Computed values

ScNiC2 (space group P4/nmm), (111) surface plane, without spin polarization by r2SCAN -> γ_surf 1.4 J/m^2
MnS (space group P63/mmc), (10-11) surface plane by r2SCAN -> γ_surf 0.7 J/m^2
Ca7ZrTi8N16 (space group P4mm), (100) surface by r2SCAN -> γ_surf 1.2 J/m^2
SiO2 (space group Cc), (110) surface plane by PBEsol -> γ_surf 1.2 J/m^2 [experimental value: SiO2 (phase not stated): mean surface energy = 0.307 J/m² (silica)]